DFT results

amorphous gallium-zinc oxide (5:1 Ga:Zn), Ga atom (bonded to 6 O at 1.89 to 2.19 Å) (the higher in coupling of 2 such), defect-free, quenched sample 6 by HSE06 on r2SCAN geometries (remark: such values missed their lab check; a learned potential made the glass) → quadrupole coupling C_Q of ⁷¹Ga 25.8 MHz
amorphous indium-gallium oxide (1:5 In:Ga), Ga atom (bonded to 5 O; 3.81 Å from the defect) at interstitial H (charge -1; as H on metal; nearest metals Ga at 1.5 Å, Ga at 2.7 Å, Ga at 2.8 Å, Ga at 2.9 Å and Ga at 3.1 Å) by LAK on r2SCAN geometries (remark: such values missed their lab check; a learned potential made the glass; usually not the lowest form at this charge; the sign means little, as η is near 1) → quadrupole coupling C_Q of ⁷¹Ga -10.9 MHz